| crystal | space group | system | functional | remark | result |
|---|---|---|---|---|---|
| GaAl₃As₃Bi | Pmm2 | - | PET-MAD-S 1.6 (machine-learned potential) | - | formation energy -0.38 eV per atom |
| Sr₂N₂H | C2/c | - | HISS | - | theoretical band gap 0.00 eV |
| AuCu₄ | I4/m | - | WC | - | volume 12.6 Å³ per atom |
| ZrRuRhZn | Pmmm | - | SG4 | - | density of states within about 0.2 eV of the Fermi level 0.592 states/eV per atom; mean Fermi velocity 3.812 10⁵ m/s |
| rhombohedral BiFeO3 | R3c | - | GGA-PBEsol | - | lowest optical phonon at the zone centre (negative if imaginary) 89.71 cm⁻¹ |
| Zn₃SnO | Pm3̄m | - | r²SCAN | doubtful | volume 15.6 Å³ per atom |
| AgNbMoAl | P4mm | - | MACE-MPA-0 (machine-learned potential) | - | lowest optical phonon at the zone centre (negative if imaginary) 88.49 cm⁻¹ |
| zinc-blende BeS | F-43m | +1.5% biaxial strain in the (110) plane, other dimensions held | SevenNet-0+D3(BJ) (machine-learned potential) | - | energy relative to the unstrained cell 4.861 meV/atom; mean in-plane stress, positive in tension 3.601 GPa |
| NO₂ (nitrogen dioxide) | Im3̄ | at 2 GPa | PET-MAD-S 1.6+D3(BJ) (machine-learned potential) | - | lowest optical phonon at the zone centre (negative if imaginary) 76.90 cm⁻¹ |
| RbNa₂CuO₂ | I4/mmm | - | GGA-PBEsol | - | bulk modulus 42 GPa |
| V2Cr3 | I4/mmm | +0.5% biaxial strain in the (110) plane | r²SCAN | - | strain normal to the (110) plane -0.532 % |
| InGa₂Zn | Pmmm | - | TM | - | density of states within about 0.2 eV of the Fermi level 0.372 states/eV per atom; mean Fermi velocity 9.866 10⁵ m/s |
| Nb4TaCN4 | P-6m2 | - | PBEsol+DMFT | - | theoretical band gap 0.00 eV |
| CuHg₂InTeS₃ | P1 | - | HSE | - | theoretical band gap 0.66 eV |
| Ir₂ZnAl | I4/mmm | - | SevenNet-l3i5 (machine-learned potential) | - | highest zone-centre vibration of the computed cell 311.7 cm⁻¹ |
| IrSF | R3m | - | DD-r2SCANH+SOC | - | theoretical band gap 2.25 eV |
| Be₄Te₃O | P4̄3m | - | HSE | - | formation energy -0.66 eV per atom |
| SeAt | P1̄ | - | rVV10 | - | lowest optical phonon at the zone centre (negative if imaginary) 37.39 cm⁻¹ |
| MgAgInSn | P3m1 | - | PET-MAD-S 1.6 (machine-learned potential) | - | shear modulus (Hill average) 18.27 GPa; Young's modulus (Hill average) 48.61 GPa; elastic constant C11 65.33 GPa; elastic constant C12 41.82 GPa; elastic constant C13 24.81 GPa; elastic constant C33 121.0 GPa |
| ordered HgSn₀.₅Ge₀.₅P₂ | I4̄ | - | GGA-PBEsol | - | theoretical band gap 0.00 eV |
| CuPb₂P₃ | Imm2 | - | AM05 | - | density of states within about 0.2 eV of the Fermi level 0.170 states/eV per atom |
| LiLuPtSn | F4̄3m | - | HSE | - | volume 18.1 Å³ per atom |
| SrRuTeO₆ | P312 | at 20 GPa | MACE-MPA-0 (machine-learned potential) | - | volume 12.4 Å³ per atom |
| BeCdO₂ | Pmn2₁ | - | r2SCAN+D3(BJ) | - | theoretical smallest direct gap 1.929 eV |